DFT results

When the reaction CH3OH* → CH3O* + H* on Ir(211) precovered with 12.8 F per nm² (1.09 nm² cell) is calculated with r2SCAN+rVV10//rev-vdW-DF2 (remark: the same calculation in rev-vdW-DF2 missed its lab check on clean surfaces' barriers; the barrier may be far too high, as the path may not begin at the reactant's lowest pose), the activation barrier from the adsorbed reactant is 1.52 eV and the energy of the transition state less that on the clean surface, both relative to the gas is 0.55 eV.

When the reaction Ru(Me-amd)2(CO)2* → Ru(Me-amd)(CO)2* + Me-amd* on Ru(0001) precovered with 10.1 H per nm² (1.59 nm² cell, Me-amd: N,N'-dimethylacetamidinate) is calculated with r2SCAN+rVV10//rev-vdW-DF2 (remark: the same calculation in rev-vdW-DF2 missed its lab check on clean surfaces' barriers; the search may have missed a lower arrangement of the layer), the activation barrier from the adsorbed reactant is 0.46 eV and the energy of the transition state relative to the gas-phase reactant is -3.93 eV.

When on Mo(110), the step Mo(cyclo-C(CHCH3)CHCHCHCH)(a) → Mo(a) + cyclo-C(CHCH3)CHCHCHCH(a) is calculated with r2SCAN+rVV10//rev-vdW-DF2 (remark: the same calculation in rev-vdW-DF2 missed its lab check; an adsorbate's ring lies on the surface, and has nearly left its metal), the activation barrier from the adsorbed reactant is 0.22 eV.

We ran RPBE//rev-vdW-DF2 on CH2CHCH* → CH2CCH* + H* on Rh(100) and found that its activation barrier from the adsorbed reactant is 0.26 eV.